With TASK on r2SCAN geometries, we obtain for crystalline Si₃Ge (P-4m2) with 7.5×10²⁰ cm⁻³ of V impurities at 2.08% Si-site occupancy (ordered alloy, periodic array of neutral dopants, site beside 2 Si and 2 Ge, at the undoped r2SCAN lattice, site symmetry mm2, no spin-orbit coupling) (remark: not checked against measurements; another form is close in energy, and other methods may prefer it) a mean energy of the majority-spin V d level in the conduction band (above the valence band edge) of 1.27 eV, a bottom of the majority-spin V d level in the conduction band (above the valence band edge) of 1.03 eV, a top of the majority-spin V d level in the conduction band (above the valence band edge) of 1.71 eV, a filling of the majority-spin V d level in the conduction band of 0.0 % and a share on V of the majority-spin V d level in the conduction band of 50 %.